| Crystal | Space group | Case | Theory | Remark | Result |
|---|---|---|---|---|---|
| Si-terminated bare CoSi2(111) surface (outermost trilayer Si-Co-Si) | - | I atom (bonded to H, and to Co of the surface) of intact adsorbed HI, surface coverage 0.91 nm⁻² | r2SCAN+rVV10 | at best metastable, as a reacted form is lower | length of the I–H bond 1.66 Å; distance from adsorbate I to the bonded surface Co atom 2.60 Å; vertical offset Δz from the highest non-H atom of the pre-adsorption surface 2.2 Å |
| H-passivated Si(111) (one H per top Si atom) in which 0.9 H/nm² have been swapped for F | - | surface unit cell of 1.15 nm² | r2SCAN+rVV10 | - | mean net atomic charge (Bader) of added F with 1 Si neighbors -0.88 e; ⟨d(F–Si)⟩ for added F bonded to 1 Si 1.617 Å |
| F_O in low-density a-InGaZnO4 (5.24 g/cm³) | - | fluoride-type F with nearest neighbors Ga and Zn at 1.83 and 2.12 Å, defect in the +1 state | DFT-r2SCAN | a learned potential made the glass | highest harmonic vibrational frequency of the defect atoms (host fixed) 484 cm⁻¹; Bader effective charge of that F -0.78 e |
| gaseous IrOF3 | - | name: trifluorooxoiridium | ωB97M-V without VV10//ωB97X-D3(BJ) | - | total dipole moment 1.86 D |
| interstitial hydrogen close to the interface of nitridated SiO2 on the polar faces of 4H-SiC | - | 4.9 Å into the 4H-SiC from interface 1, the Si face, (0001), of 4H-SiC against nitrided SiO2, bonded to 1 C + 1 Si at charge +1, bonded to 2 Si at charge -1 | TASK | one site in one model; a metastable level in HSE06; its depth differs with its charge; the same calculation in HSE06 missed its lab check | E_t − E_v (0/-1), 4H-SiC 0.70 eV |
| oxygen vacancy in amorphous indium–gallium–zinc oxide (In:Ga:Zn atomic ratio 3:1:1) | - | E_F at the CBM, referenced to ½O2 | DFT-HSE06 | a learned potential made the glass; not checked against measurements | σ(E_f) over sites, q = +2 0.68 eV |
| non-crystalline Ga-Zn oxide of metal composition Ga:Zn = 2:1 | - | O atom (bonded to 2 Ga and 2 Zn; 2.98 Å from the defect) at an O vacancy holding one H (charge -1; as H on metal; the missing O was bonded to 2 Ga and 1 Zn; nearest metals Ga at 1.3 Å, Ga at 2.0 Å, Zn at 2.1 Å, Ga at 3.1 Å and Ga at 3.3 Å) | DFT-r2SCAN | such values missed their lab check; a learned potential made the glass; metals trap two of the electrons, and in HSE06 such forms are almost never as stable as charge +1 | electric quadrupole coupling constant C_Q of the O-17 nucleus -2.62 MHz; electric field gradient asymmetry parameter 0.57 |
| substitutional La_Si in the a-SiO2-based stack between Ru(0001) electrodes, O excess 1.1 nm⁻² | - | 2.8 Å from the outermost electrode plane at interface 1, site bonded to 4 O, 10.5×10¹³ cm⁻² | DFT-r2SCAN | one site in one model; includes another atom's leaving its site; not checked against measurements | formation energy at the electrode's Fermi level (against double hcp La and Si) -1.85 eV |
| cleavage of the Si–O bond in the Hf silicate model cluster Si(OH)3-OHf(OH)3 by aqueous H3PO4 | - | with 3 extra explicit water molecules and 1 M etchant, via an associative route | ωB97M-V/SMD//B3LYP-D4 | this method missed its lab check; the metal has fewer neighbors than in many solids, so may react far more easily than its film; the metal may hold too few waters; forms with a further bridge, which can be much lower, were left out | ΔE‡_elec(gas) contribution to ΔG‡ (25 °C) 19.4 kJ/mol; implicit solvation contribution to the free energy barrier at 25 °C 48.1 kJ/mol; zero-point component ΔE_ZPE of the Gibbs activation energy at 25 °C -9.0 kJ/mol; ΔH‡_thermal (25 °C, excl. ZPE) -4.4 kJ/mol; −TΔ‡S (25 °C) 9.7 kJ/mol |
| the gas-phase ligand exchange HfCl4 + AlH(CH3)2 → HfHCl3 + Al(CH3)2Cl | - | - | collision-limit rate theory on PBE0-D3(BJ)//ωB97X-D3(BJ) | not checked against measurements; no saddle was found, and the real rate may be far lower | log10 of an upper limit on the rate constant (cm³ molecule⁻¹ s⁻¹) at 100 °C in the high-pressure limit -12.6; log10 of an upper limit on the rate constant (cm³ molecule⁻¹ s⁻¹) at 200 °C in the high-pressure limit -11.8; log10 of an upper limit on the rate constant (cm³ molecule⁻¹ s⁻¹) at 300 °C in the high-pressure limit -11.2; log10 of an upper limit on the rate constant (cm³ molecule⁻¹ s⁻¹) at 400 °C in the high-pressure limit -10.8 |
| the reaction BC* → B* + C* on Si-terminated PtSi(011) (axes b < a < c) | - | - | r2SCAN+rVV10//rev-vdW-DF2 | not checked against measurements; the surface itself rearranges | ΔE of reaction with adsorbates at infinite separation 1.23 eV |
| RhAl | Pm-3m, no. 221 | off-center N on the Rh site | PBEsol + defect scattering theory | not checked against measurements | residual resistivity per atomic percent in the dilute limit 18.7 μΩ cm per at.% |
| Ru | P63/mmc, no. 194 | freestanding 2.99-nm-thick (0001)-oriented thin film, 14-layer slab | RPBE on rescaled r2SCAN geometries | not checked against measurements | formation energy per atom relative to the parent bulk crystal at 0 K 0.139 eV/atom; effective surface energy γ_eff at 0 K (excess energy per nominal area) 2.41 J m⁻² |
| amorphous oxide with a metal composition of In:Ga:Zn = 2:1:1 | - | O atom (neighbours Zn at 1.94 Å (which has 4 O), In at 2.07 Å (5 O), In at 2.19 Å (6 O), Ga at 2.32 Å (5 O)), pristine, quenched model 1, 1 eV broadening, energies calibrated against the measured ZnO peak | r2SCAN with a full core hole | such values missed their lab check; a learned potential made the glass | rising-edge energy at 0.25 Mb in the O K-edge absorption spectrum 531.70 eV; O K-edge absorption centroid position in the 528–548 eV window 538.40 eV; energy position of peak 1 of 4 in the O K-edge X-ray absorption near-edge structure 533.8 eV; photon energy of O K-edge absorption peak 2 of 4 536.1 eV; energy of the 3rd of 4 peaks in the O K-edge XAS spectrum 537.9 eV; energy position of peak 4 of 4 in the O K-edge X-ray absorption near-edge structure 540.6 eV |
| amorphous SiO2 with 1.4 free OH per nm² | - | etch step (*O)3SiF + H2O(g) → (*O)2SiF(OH) + *OH (H2O breaking the Si-O back bond), at the Si that starts bonded to F at 1.58, O at 1.62, O at 1.64 and O at 1.66 Å, whose 1.66 Å bond breaks, 1.45 nm² cell | HSE06-D3(BJ)//r2SCAN+rVV10 | not checked against measurements; one patch of a glass that a learned potential made; one site of one small amorphous model; the surface is metastable, as it has a lower form | adsorption energy E_ads before reaction (negative = exothermic) -0.68 eV; reaction energy from separated reactants to product -1.73 eV; reaction energy E_rxn of product formation at the best site located, referenced to infinitely separated reactants -1.76 eV |
| hydrogen transfer to the surface (Si3H8* → SiH3SiH2SiH2* + H*) on tetragonal MoSi2(112) with Si termination and an initial Si adatom density of 16.9 nm⁻² | - | 1.24 nm² surface supercell | r2SCAN+rVV10//rev-vdW-DF2 | the same calculation in rev-vdW-DF2 missed its lab check on clean surfaces' barriers; the surface itself rearranges; the layer rearranges into a lower form than its reference; the layer has a lower arrangement that the search missed; counts from the reactant's rearranged layer | activation barrier relative to the adsorbed reactant 0.54 eV; E_a of the reverse step, with the products adsorbed apart as the reference 2.06 eV |
| orthorhombic (Pca2_1) HfO2(001) ferroelectric capacitor with Ag(111) electrodes at zero bias | - | 8 cation planes thick, fcc Ag strained to fit the film, abrupt single-domain model, polarization counted from cubic fluorite, planes counted from the interface that the polarization points away from | r2SCAN+rVV10 | not checked against measurements | average Bader charge of the cations in cation plane 7 2.66 e; average Bader charge of the cations in cation plane 8 2.48 e |
| [Ga(NO3)(H2O)5]2+ (solvent: water) | - | octahedral, singlet, ligand bound by 1 O; ligand, in any protonation state: nitrate | ωB97M-V/SMD//B3LYP-D4 with no outer waters | - | HOMO energy -11.174 eV; LUMO level (possibly a diffuse orbital) 0.154 eV; continuum solvation energy -1085.5 kJ/mol; dipole moment μ about the centre of mass 22.65 D |
| Hf0.5Zr0.5O2 in the polar orthorhombic Pca2_1 structure with Y replacing 6.25% and Ce replacing 3.12% of the cations, charge-balanced by vacancies on 1.56% of the O sites | - | zero stress, single Zr15Hf14Y2CeO63 SQS cell, homogeneous polarization switching with polar and spacer layers interchanged | DFT (LDA) | the same calculation in r2SCAN+rVV10 missed its lab check; real films switch at far lower fields | intrinsic switching field from the maximum slope of the energy path, forward 9.2 MV/cm; backward-switching intrinsic E_c, from the steepest gradient of the energy–polarization path 6.5 MV/cm |
| Ge | Fd-3m, no. 227 | (100) equi-biaxial tensile straining with free Poisson relaxation perpendicular to the plane | DFT-r2SCAN | - | relative volume change at 20% biaxial strain 8.8 % |
| gas-phase reaction AsCl3 + H2O → AsCl2(OH) + HCl | - | - | ωB97M(2)//PBE0-D3(BJ) | not checked against measurements; the barrier from the reactants' complex may be much higher | enthalpy of activation at 298 K (one step, relative to separated reactants) 65.6 kJ/mol |
| gas-phase ion-pair formation e⁻ + SiH(NEt2) → SiH⁻ + NEt2⁺ (rearranged) + e⁻ | - | - | B2GP-PLYP-D3(BJ)//ωB97X-D3(BJ) | not checked against measurements | thermodynamic energy threshold E_thr at 0 K 7.96 eV |
| antipolar Pbca phase of HfO2 with 6.25% Si substitution on the cation sublattice | - | epitaxial constraint: polar phase (111), biaxial strain +2%, orientation of lowest energy for this phase, 1 SQS, Hf30Si2O64 | r2SCAN+rVV10 | - | average volume per cation 33.42 Å³; σ_in-plane, mean (+ tensile, − compressive) 8.2 GPa |
| amorphous In-Ga-Zn oxide (In:Ga:Zn = 4:2:3) | - | O atom (neighbours Ga at 1.85 Å (which has 3 O), Zn at 2.03 Å (5 O), Zn at 2.07 Å (4 O), Zn at 2.22 Å (5 O); 3.2 Å from the defect) at an O vacancy (charge +1; the missing O was bonded to 1 In, 1 Ga and 2 Zn; nearest metals Ga at 1.9 Å, Zn at 2.2 Å, Zn at 2.2 Å, In at 2.9 Å and Ga at 3.2 Å) | HSE06 on r2SCAN geometries | not checked against measurements; a learned potential made the glass; this form is never the stable one in HSE06 | ¹⁷O isotropic hyperfine coupling constant -35.3 MHz; ¹⁷O hyperfine principal value (smallest in magnitude) -19.5 MHz; intermediate-magnitude principal component of the oxygen-17 hyperfine interaction -19.8 MHz; largest-magnitude principal value of the ¹⁷O hyperfine tensor -66.8 MHz |